Simulation summary

Calculations on a vacancy of O next to a vacancy of O in monoclinic HfO2 (space group P21/c) (on the O site with 4 Hf neighbours at a mean 2.20 Å and the O site with 4 Hf neighbours at a mean 2.20 Å, net spin 0 μB at charge 0 and 1 μB at charge -1, in a metastable form at charge 0) with DD-r²SCAN (remark: such values missed their lab check) yield a vertical transition energy for radiative electron capture, initial charge state 0 of 0.51 eV and a vertical absorption energy for exciting an electron from the defect at charge -1 to the conduction band of 1.97 eV.
Calculations on outward hydrogen transport at the (10-10)-oriented ruthenium surface (the most weakly bound atom of an adsorbed layer of 14.4 H atoms/nm² (10 per cell), with the others left on the surface, from its most stable site 2.15 to 4.3 Å deep to that up to 2.15 Å deep) with rev-vdW-DF2 (remark: not checked against measurements) yield an overall energy barrier without zero-point correction of 0.78 eV, a ZPE(TS) − ZPE(IS) of 0.05 eV and an attempt frequency ν_0 (T = 300 °C) of 8.9e+12 s⁻¹.